First-principles data

rhombohedral HfRh4Zn3 in #166 was studied in r²SCAN, where its cell volume per atom equals 14.2 A^3/atom.